DFT results

a rearranged form of fluorinated wurtzite ZnO(10-10), with F, after replacing 2.2 O per nm² by 2 F each, 1.34 nm² cell | r2SCAN+rVV10 (remark: a rebuilt layer, which a real surface needn't reach) | E<sub>vac</sub>(modified) − E<sub>vac</sub>(unmodified), each relative to the potential deep in the slab 0.13 eV
initially clean α-MoO<sub>3</sub>(010) surface with 3.1 O atoms per nm² each replaced by 2 F, 1.29 nm² cell | HSE06//r2SCAN+rVV10 (remark: a rebuilt layer, which a real surface needn't reach; the slab may be too thin) | E<sub>vac</sub>(modified) − E<sub>vac</sub>(unmodified), each relative to the potential deep in the slab -0.35 eV